DFT results

formula	symmetry	observed	functional	remark	result
Tm$_{3}$Ni$_{2}$Hg$_{2}$	#65	-	r²SCAN+rVV10	-	volume per atom 20.1 Å3/atom
CdP4	P21/c	band gap = 1.15 eV (monoclinic, polycrystal, thermal gap from electrical measurements, resistivity and Hall constant)	HSE06	-	calculated bandgap 1.03 eV
CaRhBe	#129	-	vdW-DF3-opt2	-	ΔE$_{f}$ -0.46 eV atom⁻¹
Pr$_{2}$SeS$_{2}$ (0001)	#164	-	r²SCAN	4f levels left out	ionization potential (IP) 6.36 eV